Computed values

crystal, case, theory, mean atomic charge of Sc from Bader analysis [e], mean atomic charge of Hf from Bader analysis [e], mean atomic charge of Zr from Bader analysis [e], mean atomic charge of Mo from Bader analysis [e], mean atomic charge of O from Bader analysis [e]
polar orthorhombic (Pca21) Hf0.5Zr0.5O2 with Sc on 12.5% of the cation sites and Mo on 6.25% of the cation sites, "stress-free, one quasi-random Hf13Zr13Sc4Mo2O64 cell", r2SCAN+rVV10, 2.13, 2.73, 2.69, 2.84, -1.32